crystal; space group; system; functional; remark; result
InGaZnO4 (amorphous, quench rate = 3 K/ps); -; O atom (of those within 4 Å) whose 1s level changes most at an O vacancy (charge 0); HSE06 on r2SCAN geometries; "such values missed their lab check; a learned potential made the glass; some sites may ionize in a larger cell; some sites include a lasting rearrangement of the glass"; "¹⁷O C_Q magnitude (mean of 31 sites) 4.09 MHz; min abs(C_Q) of ¹⁷O over 31 sites 1.50 MHz; upper end of the range of ¹⁷O C_Q magnitudes across 31 sites 5.86 MHz; ¹⁷O C_Q magnitude std. dev. (1σ, 31 sites) 1.23 MHz; average absolute ¹⁷O quadrupole coupling constant C_Q for the 5 sites where O is bonded to 1 In and 2 Ga 5.35 MHz"
In-Ga-Zn oxide (amorphous, 2:1:3 metal atomic ratio); -; "O atom (bonded to 2 In and 1 Ga; to 2 In, 1 Ga and 1 Zn without the defect; 1.72 Å from the defect) at interstitial H (charge +1; as a hydroxyl; nearest metals In at 2.6 Å, Ga at 2.6 Å, In at 2.7 Å, In at 3.1 Å and In at 3.2 Å)"; LAK on r2SCAN geometries; "such values missed their lab check; a learned potential made the glass; includes a lasting rearrangement of the glass; the sign means little, as η is near 1"; NQCC C_Q for ¹⁷O -3.63 MHz
surface-hydroxylated bixbyite-structured Y2O3(111) bearing 3.1 bridge-bonded OH per nm²; -; "In atom (in C2H6In; bonded to 2 C, and to 2 O of the surface) of the adsorbed product of the step O-H* + InMe3 → O-InMe2* + CH4, adsorbate coverage of 0.52 per nm²"; HSE06 ΔSCF on r2SCAN+rVV10 geometries; "its lab check passed, but had no case like this; its calibration, in a metal, may not carry over; the product may have lower forms"; In 3d5/2 BE (vs. E_vac of the adsorbate-free surface, one-point calibration to experiment) 448.41 eV
titanium tantalum nitride (TiTaN2); No. 141; interstitial vanadium diffusion, atomically ordered alloy; RPBE on r2SCAN geometries; not checked against measurements; "barrier to long-range 3D migration 0.86 eV; solution energy at the highest saddle point, relative to bulk V 6.97 eV"
InN(0001) surface with spectator H adatoms away from the reaction site; -; reaction AlCH3(g) + NH2* → NH(AlH(CH3))* (insertion in a surface bond) at a surface In atom, H adatoms at 0.75 per surface atom, one of them on an adjacent In, 1.30 nm² cell; rev-vdW-DF2//r2SCAN+rVV10; "not checked against measurements; the path was followed in a higher electronic state; the surface rearranged as it relaxed"; "relative energy of the transition state (zero = separated reactants) -2.06 eV; ΔE‡_rev (referenced to an intermediate) 0.65 eV"
protonolysis reaction ZrF4(g) + HBr(g) → ZrBrF3(g) + HF(g); -; -; ωB97X-D3(BJ); -; "reaction entropy ΔSr (298 K, 1 bar) 8.0 J/(mol K); vibrational zero-point term in ΔrH 5.5 kJ/mol"
N on Si's site with added H near the interface of Si3N4 on Si(001); -; 4.3 Å into the Si from interface 1; HSE06; "one site in one model; shallow levels aren't counted; the passivant doesn't stay bonded at the defect"; "thermodynamically stable charge state with the Fermi level at the Si valence band maximum 2 e; stable charge state at the Si CBM 0.00 e"
wurtzite BeO; P63mc; F on O's site next to a vacancy of O, in its lowest form at each charge; DD-r2SCAN; not checked against measurements; "minimum principal component of the elastic dipole tensor for q = 0 (positive = expansive) -3.2 eV; median of the three elastic dipole tensor eigenvalues for the defect with charge 0 (positive when the crystal tends to expand) 0.1 eV; maximum eigenvalue of the elastic dipole tensor Pij for q = 0 (positive = expansive) 10.9 eV"
fluorite CaF2; -; oxygen atom occupying a fluorine lattice site, total magnetization (μB): 1 for q = +2, 0 for q = +1; r2SCAN; "one charge would lose its carrier to a band; this method missed its lab check"; "(2+/+) level relative to the valence band maximum -0.06 eV; (2+/+) level's depth below the conduction band minimum 8.09 eV"
In-Zn-O in the amorphous phase (In:Zn at. ratio 2:1); -; "H atom (of a hydroxyl; nearest O at 0.979 and 1.96 Å; its O has Zn at 2.12 Å (which has 4 O), In at 2.17 Å (6 O), In at 2.30 Å (6 O)) at interstitial H (charge -1; as a hydroxyl; nearest metals Zn at 2.5 Å, In at 2.5 Å, Zn at 2.5 Å, In at 2.9 Å and Zn at 3.1 Å)"; r2SCAN; "such values missed their lab check, which had only other elements; a learned potential made the glass; it may ionize in a larger cell; metals trap two of the electrons, and in HSE06 such forms are almost never as stable as charge +1"; "nuclear quadrupole coupling constant C_Q of ²H 0.255 MHz; electric field gradient asymmetry parameter 0.04"
interstitial H atom near the interface of Al2O3 with Al0.25Ga0.75N(0001); -; Ga-face (0001) Al0.25Ga0.75N/amorphous Al2O3 interface 1, 4.8 Å on the a-Al2O3 side, bonded to 1 O in charge state +1, to 1 Al in charge state -1; HSE06; "one site in one model; the H stays a proton, with its electrons on the stack's own atoms; this method missed its lab check"; U_eff (q = 0) -2.79 eV
SiCl2F* scission to SiCl2* + F* on Si-terminated ZrSi2 (021) (axis convention c < a < b); -; -; optB88-vdW//rev-vdW-DF2; not checked against measurements; reaction energy with each species adsorbed separately -0.05 eV
antipolar orthorhombic (Pbca) Hf0.5Zr0.5O2 with Al on 3.12% of the cation sites and P on 3.12% of the cation sites; -; stress-free, one quasi-random Hf15Zr15AlPO64 cell; r2SCAN; not checked against measurements; energy referenced to the polar Pca21 structure 6.3 meV per formula unit
isolated slab with 2 metal-atom layers built from bulk P21/c HfO2 in the (001) orientation; -; 2 H2O(ads) per side per cell, cell area 26 Å²; r2SCAN+rVV10; "not checked against measurements; the bare film is only metastable; sensitive to the arrangement of H"; ionisation potential shift relative to the clean slab (measured from the bulk valence band maximum, averaged over the two faces) -1.12 eV
oxygen vacancy in amorphous In–Sc–O (In:Sc = 5:1); -; -; DD-PBE0; "a learned potential made the glass; not checked against measurements"; site-to-site standard deviation of the minimum single-hop vacancy migration barrier, q = +2 0.41 eV
α-quartz SiO2; No. 154; complex of interstitial lithium and a hafnium atom occupying a silicon lattice site, charge 0, spin 1/2, about C2 symmetry, nucleus: O with 2 Si at 1.61 Å, 3.43 Å from the atom with the most spin, mean of 2 alike; HSE06; this charge is never the stable one; "Fermi contact hyperfine coupling a_iso of ¹⁷O -22.8 MHz; ¹⁷O dipolar hyperfine coupling T (A∥ = a_iso + 2T) -1.14 MHz; ¹⁷O quadrupole coupling constant -5.56 MHz; asymmetry parameter η 0.19; local spin population from Voronoi analysis 0.033 electrons; integrated s spin density inside the atomic PAW sphere 0.002 electrons"
reaction Ir(MeCp)(cod)* → Ir(cod)* + (MeCp)* on Ir(211) precovered with 5.5 H per nm²; -; 1.82 nm² cell, cod: 1,5-cyclooctadiene; RPBE//rev-vdW-DF2; any barrier to entering the layer is left out; transition-state energy referenced to the vapor-phase reactant 0.20 eV
a 2-atom Co cluster on Ge(100)-(2×1), with one H on each dimer atom; -; lowest form found, including any reaction with the surface; HSE06+D3(BJ)//r2SCAN+rVV10; "the same calculation in r2SCAN+rVV10 missed its lab check; it reacts with the surface, and a lower structure may well be missing"; E_bind per atom, free-atom reference (positive = stable) 2.33 eV
a regular Hf-O bond near the interface of HfO2 on Si(001); -; 1.7 Å into the amorphous HfO2 from interface 1, the upper (001) face of Si against HfO2, total charge 0, reaction: among the atoms of Hf-O + H2O, a step that breaks Si-O, Hf-O and O-H and forms Si-O, Si-O and O-H; HSE06; "one path at one site in one model; not checked against measurements"; "initial-state energy, EIS, with the lone neutral site and H2O in the gas phase as the energy zero 0.43 eV; final-state energy relative to the isolated neutral site and gas-phase H2O 1.85 eV"
the reaction Ru(cymene)(chd)* + O* → Ru(cyclo[C(CH(CH3)2)CHCHC(CH2)CHCH])(chd)* + OH* on Ru(0001) precovered with 7.5 O per nm²; -; 1.59 nm² cell, chd: 1,3-cyclohexadiene, cymene: p-cymene; r2SCAN+rVV10//rev-vdW-DF2; "the same calculation in rev-vdW-DF2 missed its lab check on clean surfaces' barriers; includes a transfer of charge that depends on the cell, and is probably overstated"; barrier height from the separately adsorbed reactants 1.38 eV
Ge vacancy near the interface of coherently strained Ge on Si(001); -; 8.0 Å on the Ge side of interface 1, site bonded to 4 Ge atoms; HSE06; "one site in one model; shallow levels aren't counted"; "thermodynamically stable charge state with the Fermi level at the Ge valence band maximum 0.00 e; stable charge state at the Ge CBM -2 e"
exchange reaction RhCl3(g) + SiH(CH3)3(g) → RhHCl2(g) + SiCl(CH3)3(g); -; -; PBE0-D3(BJ)//ωB97X-D3(BJ); "not checked against measurements; a ground state's spin is unsure"; reaction enthalpy ΔHr (298 K) -140.4 kJ/mol
Cu; No. 225; Nb_Cu at the 60° 1/2⟨110⟩ dislocation, 1/2⟨110⟩(111) slip system, dislocation line along ⟨110⟩, one defect every 7.6 Å along the dislocation; RPBE on PBEsol geometries; the same calculation in r2SCAN missed its lab check; segregation energy to the dislocation, sign chosen so that positive means attraction 0.22 eV
the reaction N2O* → N2* + O* on Mo(110) precovered with 2.3 (EtCp) per nm²; -; 1.75 nm² cell; RPBE//rev-vdW-DF2; -; "activation barrier for the back reaction starting from separately adsorbed products 2.49 eV; transition-state energy referenced to the vapor-phase reactant -1.64 eV"
initially bare CoSi2(111), ending in a Si-Co-Si trilayer, after adsorbing 12.8 Br per nm²; -; removal of one surface atom as CoBr3(g), 1.10 nm² cell; r2SCAN+rVV10; "not checked against measurements; a rebuilt layer, which a real surface needn't reach; an upper bound"; removal energy of the most easily removed site found, with surface species providing any ligands 4.78 eV
a shorted capacitor of polar (Pca21) HfO2 (111) between Ru(0001) electrodes; -; 6 cation planes thick, hcp Ru strained to fit the film, abrupt single-domain model, polarization counted from cubic fluorite, polarized from bottom to top, with one O vacancy just under cation plane 3 from the bottom (by its place in the cubic fluorite), on a site that is threefold in the bulk, one per 45 Å², neutral cell; PBEsol with a finer k-mesh on r2SCAN+rVV10 geometries; not checked against measurements; formation energy of a vacancy with respect to O2 at 0 K, without correction 6.28 eV
individual Cr adatom on a bare (-111)-oriented monoclinic ZrO2 substrate; -; -; r2SCAN+rVV10; -; "shortest distance to an O atom at the transition state of the lowest-barrier hop 2.53 Å; adatom z coordinate at the saddle point of the easiest hop, with the clean surface's topmost atom at z = 0 1.24 Å; Bader charge at the saddle point for the most favorable hop 0.22 e; abs(ms) of the adatom from Hirshfeld partitioning, saddle point of the lowest-barrier hop 5.32 μB"
atomic H on the Al-terminated θ-CuAl2(001) surface; -; 1.4 H atoms/nm², most stable site; rev-vdW-DF2; this method missed its lab check on pure metals; chemisorption energy of hydrogen (reference: 0.5 H2 gas, exothermic negative) -0.06 eV
ZrBr4* dissociation to ZrBr3* + Br* on the (110) face of Al-terminated D0₂₃ (ZrAl3-type) ZrAl3; -; -; RPBE//rev-vdW-DF2; -; "intrinsic activation energy of the surface step, from the adsorbed reactant 0.62 eV; transition-state energy referenced to the vapor-phase reactant -0.53 eV"
magnesium oxide (MgO); No. 225; complex of a titanium atom occupying a magnesium lattice site and a gallium atom occupying a magnesium lattice site, charge 0, spin 1/2, about C2v symmetry, nucleus: O with 5 Mg at 2.09 to 2.13 Å and 1 Ti at 2.34 Å, 2.34 Å from the atom with the most spin, mean of 2 alike; HSE06; this charge is never the stable one; "Fermi contact hyperfine coupling a_iso of ¹⁷O 0.46 MHz; ¹⁷O dipolar hyperfine coupling T (A∥ = a_iso + 2T) -0.59 MHz; ¹⁷O quadrupole coupling constant -0.79 MHz; asymmetry parameter η 0.37; local spin population from Voronoi analysis 0.006 electrons; p contribution to the site's PAW-sphere spin magnetisation -0.001 electrons"
N substituting for O near the a-Al2O3/a-In3GaZn2O8 interface; -; at a depth of 0.2 Å in amorphous Al2O3 from interface 1, 3-fold coordinated by Al; HISS; "one site in one model; not converged with the cell's size; the same calculation in HSE06 missed its lab check"; thermodynamic charge-state transition energy (+2/+1) measured from the valence band top of amorphous In3GaZn2O8 2.01 eV
bare (100)-oriented silicon surface with asymmetric dimers in a primitive (2×2) pattern; -; "N atom (in C4H12NSi; bonded to 2 C and Si, and to Si of the surface) of reacted SiH2(NEt2)2 (split into C4H12NSi (on Si) and C4H10N (on Si)), adsorbate coverage of 0.42 per nm²"; HSE06 ΔSCF on r2SCAN+rVV10 geometries; "its lab check passed, but had no case like this; other products may be lower"; N 1s BE (vs. E_vac of the adsorbate-free surface, one-point calibration to experiment) 405.21 eV